Cd2ZnS2Se (Imm2), (010) surface, 18.2 Å film / PBEsol / mean distance to the nearest neighbour 2.400 Å / distance between the film's outermost nuclei 16.35 Å / shortest distance between two atoms 2.292 Å
WMoTe2S2, sheet / PBE / mean distance to the nearest neighbour 2.513 Å / height between the outermost atoms 3.885 Å / lattice constant a 3.358 Å / lattice constant b 5.748 Å / mean distance from S to its 3 nearest neighbours 2.416 Å / mean distance from Te to its 3 nearest neighbours 2.737 Å
wurtzite CuCl (10-10) surface, 9.9 Å film / PBE / mean distance to the nearest neighbour 2.286 Å / distance between the film's outermost nuclei 7.947 Å / shortest distance between two atoms 2.264 Å
Mg₃SSeTe (11-20) surface (No. 156), 8.5 Å film / PBEsol / mean distance to the nearest neighbour 2.499 Å / distance between the film's outermost nuclei 7.378 Å / shortest distance between two atoms 2.363 Å
BiSbSeTe₂ (No. 160), 2D sheet, 1 layer / PBE+D3(BJ) / mean distance to the nearest neighbour 3.010 Å / height between the outermost atoms 7.180 Å / lattice constant a 4.218 Å
ZrHfN₂ (110) surface (No. 123), 4.5 Å film / PBEsol / mean distance to the nearest neighbour 2.195 Å / distance between the film's outermost nuclei 2.347 Å / shortest distance between two atoms 2.156 Å
RbLi₄La (11-20) surface (No. 191), 7.8 Å film / PBEsol / mean distance to the nearest neighbour 3.189 Å / distance between the film's outermost nuclei 6.166 Å / shortest distance between two atoms 2.898 Å
Zr₂N (001) surface (No. 136), 4.9 Å film / PBEsol / mean distance to the nearest neighbour 2.118 Å / distance between the film's outermost nuclei 3.135 Å / shortest distance between two atoms 2.067 Å
WAsBr (No. 6), 2D sheet, 2 layers / PBE+D3(BJ) / mean distance to the nearest neighbour 2.595 Å / height between the outermost atoms 10.20 Å / mean spacing of the layers 6.267 Å
HfNbO₄ (100) surface (No. 119), 4.0 Å film / PBEsol / mean distance to the nearest neighbour 1.936 Å / distance between the film's outermost nuclei 2.357 Å / shortest distance between two atoms 1.850 Å
NbWGe₂Si₂ (010) surface (No. 8), 9.8 Å film / PBEsol / mean distance to the nearest neighbour 2.601 Å / distance between the film's outermost nuclei 8.303 Å / shortest distance between two atoms 2.518 Å
Co₂GeSi (001) surface (No. 4), 9.0 Å film / r2SCAN / mean distance to the nearest neighbour 2.274 Å / distance between the film's outermost nuclei 8.284 Å / shortest distance between two atoms 2.203 Å
α-quartz GeO2 (P3221), (0001) surface, 5.7 Å film / PBEsol / mean distance to the nearest neighbour 1.700 Å / distance between the film's outermost nuclei 4.826 Å / shortest distance between two atoms 1.631 Å
MgCd₃, (0001) slab, about 10 Å thick, with Sc for the outermost Mg / PBEsol / mean distance to the nearest neighbour 3.012 Å / height between the outermost atoms 7.663 Å / distance from a replaced site to the nearest atom of the rest of the film 3.034 Å
Na2AgSn (P63/mmc), (10-10) surface, 12.6 Å film / PBE / mean distance to the nearest neighbour 2.972 Å / distance between the film's outermost nuclei 10.90 Å / shortest distance between two atoms 2.713 Å
CdCl2-type CdBr₂, 2D sheet, 2 layers / PBE+D3(BJ) / mean distance to the nearest neighbour 2.795 Å / height between the outermost atoms 9.513 Å / mean spacing of the layers 6.344 Å